| Compound | Functional | Remark | log10 of the first-order rate coefficient at the high-pressure limit, in s⁻¹, at 200 °C | log10 of the first-order rate coefficient at the high-pressure limit, in s⁻¹, at 300 °C | log10 of the first-order rate coefficient at the high-pressure limit, in s⁻¹, at 400 °C |
|---|---|---|---|---|---|
| the gas-phase reaction GaMe2(OiPr) → GaHMe2 + Me2CO | transition-state theory on ωB97M(2)//PBE0-D3(BJ) | not checked against measurements; the saddle lies below the separated products | -1.0 | 1.5 | 3.2 |
| gas-phase reaction Ge(NEt2)2 → GeH(NEt2) + EtN=CHMe | transition-state theory on r²SCAN-D4//PBE0-D3(BJ) | not checked against measurements | 0.1 | 2.5 | 4.2 |